## Rb2HgO2 [I4/mmm], (110) surface, 5.8 Å film
HSE12s+SOC results
electron affinity: 1.14 eV

## La₃Sb(111) surface [Pm3̄m], 8.5 Å film
r2SCAN+SOC results
calculated band gap: 0.00 eV

## NbInO₃, neutral indium-on-niobium antisite in a sheet, 30-atom cell
r2SCAN meta-GGA results
remark: doubtful: differences from other cells or methods may come from unequal k-meshes, smearings or other settings
largest spin moment on one atom: 0.112 μB

## IrLa₂(101̄0) surface [P3̄m1], 7.3 Å film
rev-vdW-DF2 results
work function: 2.87 eV

## monoclinic Gd₂O₃, substitutional scandium on the gadolinium site (site 1 of 3), 1 in 12
DFT (PBEsol) results
substitution energy: 0.29 eV

## AlCa₂Sr [P4/mmm]
r2SCAN meta-GGA results
lattice constant a: 3.834 Å
lattice constant c: 10.06 Å
density: 2.187 g/cm³
mean distance to the nearest neighbour: 3.404 Å
shortest distance between two atoms: 3.260 Å

## Co₃IrSc₂ [R3̄m], neutral scandium-on-iridium antisite, 24-atom cell, from the pure elements
HSE06 hybrid DFT results
remark: doubtful: it includes the strain energy of another functional's geometry
defect formation energy: 2.31 eV

## MnTiBa₂Se₆, slab model of the (101̄0) surface, about 12 Å thick
r2SCAN meta-GGA results
remark: not the ground state
density of states within about 0.2 eV of the Fermi level: 0.243 states/eV per atom
spin polarisation near the Fermi level: 4.93 %
largest spin moment on one atom: 3.084 μB

## BaHBr2 [P2/m], Sr substituting for Ba (10-fold site), 1 in 8
HSE06 hybrid DFT results
calculated widest gap near the Fermi level: 5.796 eV
calculated gap between filled and empty levels: 5.796 eV

## ordered Mg₀.₂₅Cd₀.₅Zn₀.₂₅O [Cm], substitutional indium on the magnesium site (site 1 of 2), 1 in 4
PET-OMat-S (machine-learned potential) results
substitution energy: 2.49 eV

## NiPt₂Ti₃Si₃ [Imm2], neutral silicon monovacancy (next to 2 Ni, 2 Pt and 6 Ti), 36-atom cell
r2SCAN meta-GGA results
mean outward shift of the defect site's first shell of neighbours: 0.011 Å
largest shift of a host atom: 0.108 Å

## Ag₄Mg₇Ca₃ [C2/m], substitutional lead on the magnesium site (site 4 of 4), 1 in 21
DFT (PBEsol) results
density of states within about 0.4 eV of the Fermi level: 0.517 states/eV per atom

## Au₂Pd(101̄1) surface [R3̄m], 13.5 Å film
AM05 results
remark: doubtful
density of states within about 0.2 eV of the Fermi level: 0.489 states/eV per atom

## Ba₄As [Pm3̄m]
DFT-LDA results
density of states within about 0.4 eV of the Fermi level: 1.351 states/eV per atom

## CoRuBaO₅ [C2/c]
GAM results
remark: doubtful: the moment doesn't fit the electron count, so bands are partly filled on this k-mesh
largest spin moment on one atom: 2.699 μB

## Au₃Mg₄As(101̄0) surface [R3̄m], 4.0 Å film
PET-MAD-S 1.6 (machine-learned potential) results
surface energy: 0.86 J/m²